{"formula": "CuZnMoO5", "sg": "C2/m", "xc": "r2SCAN+U", "density [g/cm³]": 4.59, "energy above competing phases [meV/atom]": 51}
{"formula": "orthorhombic LaNiSi₂", "sg": "Cmcm", "xc": "PBEsol", "density [g/cm³]": 6.02, "energy above competing phases [meV/atom]": -29, "states at Fermi level [per eV per atom]": 0.46}
{"formula": "orthorhombic Nd₂S₃", "experiment": "density 5.52 g/cm³ (orthorhombic)", "xc": "r2SCAN", "density [g/cm³]": 5.34, "energy above competing phases [meV/atom]": -53}
{"formula": "tetragonal LiTbSb₂", "sg": "P4/nmm", "xc": "r2SCAN", "density [g/cm³]": 6.93, "energy above competing phases [meV/atom]": 11, "states at Fermi level [per eV per atom]": 0.23}
{"formula": "orthorhombic YMoO₃", "sg": "Pnma", "xc": "r2SCAN+U", "density [g/cm³]": 6.25, "energy above competing phases [meV/atom]": -22}
{"formula": "Co4ZnGa11", "sg": "P2/m", "xc": "PBEsol", "density [g/cm³]": 7.35, "energy above competing phases [meV/atom]": -2, "states at Fermi level [per eV per atom]": 0.37}
{"formula": "GeSb12O20", "sg": "I23", "xc": "r2SCAN", "density [g/cm³]": 6.22, "energy above competing phases [meV/atom]": 64, "cohesive energy [eV/atom]": 4.14}
{"formula": "orthorhombic Ba₇ZrN₆", "sg": "Pbcn", "xc": "r2SCAN", "density [g/cm³]": 5.76, "energy above competing phases [meV/atom]": 36, "cohesive energy [eV/atom]": 4.33}
{"formula": "orthorhombic YAlN₂", "sg": "Pmc2₁", "xc": "r2SCAN", "density [g/cm³]": 4.32, "energy above competing phases [meV/atom]": 234, "cohesive energy [eV/atom]": 5.88}
{"formula": "imiterite Ag₂HgS₂", "experiment": "density 7.85 g/cm³ (imiterite)", "xc": "rev-vdW-DF2", "density [g/cm³]": 7.76, "energy above competing phases [meV/atom]": 8}
{"formula": "Y2CuSe", "sg": "R-3m", "xc": "r2SCAN+rVV10", "density [g/cm³]": 5.66, "energy above competing phases [meV/atom]": 95, "cohesive energy [eV/atom]": 4.95, "states at Fermi level [per eV per atom]": 0.68}
{"formula": "HgCrTeO6", "sg": "P312", "xc": "r2SCAN", "density [g/cm³]": 7.06, "energy above competing phases [meV/atom]": 24, "cohesive energy [eV/atom]": 3.85}
{"formula": "Ga2Hf5N3", "sg": "R-3m", "xc": "r2SCAN", "density [g/cm³]": 12.23, "energy above competing phases [meV/atom]": 48, "cohesive energy [eV/atom]": 6.58, "states at Fermi level [per eV per atom]": 0.30}
{"formula": "orthorhombic Cd₄BeTe₅", "sg": "Imm2", "xc": "r2SCAN+rVV10", "density [g/cm³]": 5.72, "energy above competing phases [meV/atom]": 25, "cohesive energy [eV/atom]": 2.65}
{"formula": "CaNbN2", "sg": "R-3m", "xc": "r2SCAN", "density [g/cm³]": 5.53, "energy above competing phases [meV/atom]": 19, "cohesive energy [eV/atom]": 5.90, "states at Fermi level [per eV per atom]": 0.41}
{"formula": "monoclinic DyTiO₃Cl", "sg": "C2/m", "xc": "HSE06", "density [g/cm³]": 5.46, "energy above competing phases [meV/atom]": -16}